Simulation summary

hybrid DFT (HSE06) predicts that KCuTe (Cmcm) (remark: doubtful: the cell isn't fully relaxed) has a formation energy of -0.67 eV/atom. LAK gives TiRuRh2 (P4/mmm) a formation energy of -0.48 eV/atom. DFT (PBEsol) predicts that KNaCu2TeSe (C2/m) (remark: doubtful: the gap is so narrow that the bands may be inverted) has a hole mass (harmonic mean over directions) of 0.121 m_e. DFT (PBEsol) predicts that cubic MnAl (Pm-3m, no. 221) (+1% (111) biaxial strain) has a density of states within about 0.2 eV of the Fermi level of 1.065 states/eV per atom, a mean Fermi velocity of 2.553 10⁵ m/s, a spin polarisation near the Fermi level of -82.78 %, a largest spin moment on one atom of 1.846 μB, an energy relative to the unstrained cell of 2.525 meV/atom and a mean in-plane stress, positive in tension of 3.317 GPa. In the lab, unstrained MnAl (τ, P4/mmm) shows an ordered moment of 1.94 μB (for Mn). DFT (PBEsol) gives rhombohedral MgInAlO4 (R3m, no. 160) an elastic Debye temperature of 553.9 K. hybrid DFT (HSE06) predicts that rhombohedral Cs2K2ZnAs2 (R-3m, no. 166) (remark: without LO-TO splitting) has a highest zone-center phonon of 317 cm-1. PET-OMat-S (machine-learned potential) predicts that W3N (P6322) has a volume of 13.5 Å³/atom. PET-OMAD-S (machine-learned potential) predicts that tetragonal Ca4BiTe2Cl (I4/mmm, no. 139) has a formation energy of -1.54 eV/atom.